crystal	theory	remark	result
gas-phase ligand exchange MoH2Cp2 + AlCl3 → MoH2CpCl + AlCpCl2	PW6B95-D3(BJ)//ωB97X-D3(BJ)	not checked against measurements	transition-state enthalpy at 298 K (relative to the separated reactants, singlet path, step 2 of 2) 92.5 kJ/mol
bimolecular gas-phase addition step BH3 + WOCl4 → WH(BH2O)Cl4	r2SCAN-D4//ωB97X-D3(BJ)	not checked against measurements	transition-state enthalpy at 298 K (relative to the separated reactants, singlet path, step 1 of 2) -7.9 kJ/mol
gas-phase oxidative addition RhCp + SiH2Cl2 → Rh(SiH2Cl)CpCl	PW6B95-D3(BJ)//ωB97X-D3(BJ)	the same calculation in ωB97M-V missed its lab check on activation energies	transition-state enthalpy at 298 K (relative to the separated reactants, singlet path, step 2 of 2) -125.0 kJ/mol
gas-phase ligand exchange Pt(MeCp)(CH3)3 + Al(CH3)3 → Pt(CH3)4 + Al(MeCp)(CH3)2	ωB97M-V//ωB97X-D3(BJ)	not checked against measurements; DFT didn't confirm the whole path	transition-state enthalpy at 298 K (relative to the separated reactants, singlet path, step 1 of 2) 53.7 kJ/mol